Calculated properties

Formula & Symmetry & Method & Remark & Electron-phonon resistivity at 373 K along [100] [micro-ohm cm] & Phonon-limited electrical resistivity along c at 373 K [micro-ohm cm] & Average electrical resistivity over crystal directions at 373 K, phonon scattering only [micro-ohm cm] \\
\hline
WNi$_{4}$ & I4/m & r²SCAN + Boltzmann transport & this method missed its lab check & 41.7 & 24.0 & 33.5 \\
CoPtO$_{2}$ (platinum cobalt oxide) & R-3m & r²SCAN + SOC + Boltzmann transport & the same calculation in r2SCAN missed its lab check & 2.84 & 6940 & 4.26 \\